Calculated properties

* Heusler HfCo2Ga, -3% uniaxial strain along [111]: DFT-HSE06 computed band gap 0.00 eV
* La2CP3 [Imm2, #44]: AM05 computed band gap 0.00 eV
* ordered Cs0.4Li0.6At [C2/m, #12]: HISS+SOC computed band gap 3.09 eV
* Sr2LaTaSe6 [R-3, #148], on the lattice of Ba2LaTaSe6: GAM computed band gap 0.94 eV
* CaSb2SnO6 [R3, #146], +2.25% shear strain between [1-100] and [0001]: optB88-vdW computed band gap 3.14 eV
* GaAl2P3 [Imm2], +1% biaxial strain in the (001) plane: DFT-PBEsol computed band gap 1.35 eV
* Mg2CdHgZnS5 [Cm, #8]: DFT-r2SCAN computed band gap 1.95 eV
* SrBi2Sc2O7 [R32, #155]: DD-r2SCANH computed band gap 5.80 eV
* cubic CaFeO3: v2-sregTM computed band gap 0.00 eV
* ZrRh2Ni [P4/mmm, #123]: AM05 computed band gap 0.00 eV
* Ge2SiN4 [Imma, #74], -2.25% biaxial strain in the (001) plane, other dimensions held: PBE0 computed band gap 4.49 eV
* ScGa2AlN4 [P-4m2, #115], -2% biaxial strain in the (110) plane: rSCAN computed band gap 2.81 eV
* Ge3Si2C [I-4m2, #119], -1% biaxial strain in the (001) plane: DFT (LDA) computed band gap 0.00 eV
* CaCoF6 [R-3m, #166], on the lattice of BaCoF6: DFT-HSE06 computed band gap 2.68 eV
* TaVFe4Ga2 [I4/mmm, #139]: DFT (LDA) computed band gap 0.00 eV
* BaAg2TiF8 [P2/m, #10], -1.5% biaxial strain in the (100) plane: PBEsol+U computed band gap 1.90 eV